First-principles data

| formula | symmetry | system | theory | remark | result | experiment |
|---|---|---|---|---|---|---|
| LiCaSb (lithium calcium antimonide) | No. 129 | - | r2SCAN+rVV10 | - | total magnetic moment per atom 0.00 μB per atom | - |
| Er₂TeS | No. 160 | - | r2SCAN+rVV10 | - | heat of formation -1.92 eV atom⁻¹ | - |
| NiV₁₁O₁₈ (nickel vanadium oxide) | No. 1 | - | r²SCAN | the magnetic order is undecided | maximum magnetic moment on an individual atom 1.51 μB; magnetization 0.74 T; absolute value of the spin polarization at EF 100 %; E(lowest non-FM order) − E(FM) -18 meV per magnetic atom | - |
| GaTaO₃ (gallium tantalum oxide) | No. 12 | - | HSE06 | - | cell volume per atom 17.7 A^3/atom | - |
| BaCu2SnS4 | P3121 | - | a calculation of effective masses (r2SCAN on HSE06's structure, without spin-orbit coupling) | - | energy separation between the highest and second-highest valence bands at the VBM k-point 0.06 eV | - |
| Ba3(PO4)2 | R-3m | - | r²SCAN | - | mass per unit volume 5.22 g/cc; decomposition energy (negative if stable) -144 meV per atom; cohesive energy Ec 5.89 eV atom⁻¹ | density = 5.25 g/cm³ |
| intermetallic Sr₂CdZn₃ | No. 8 | - | r²SCAN | - | bulk modulus B 38 GPa | - |
| silver(II) chloride | No. 12 | - | r2SCAN+rVV10 | - | mass per unit volume 4.14 g/cc; cohesive energy Ec 2.50 eV atom⁻¹ | - |
| Zr5N2 | C2/c | (11-1) surface | PBEsol | - | γ_surf 2.08 J/m2 | - |
| Ti2NbC2 | C2/m | - | r²SCAN | - | mass per unit volume 5.72 g/cc; decomposition energy (negative if stable) 55 meV per atom; cohesive energy Ec 6.99 eV atom⁻¹; N(EF) 0.39 per eV per atom | - |
| BaB4O7 | Pnma | - | r2SCAN+U, at the ground state's structure | - | estimated energy separation from the Ce³⁺ 5d state to the conduction band minimum 3.31 eV | - |
| Lu15YO16Se8 | Cm | - | r2SCANh | - | heat of formation -3.39 eV atom⁻¹ | - |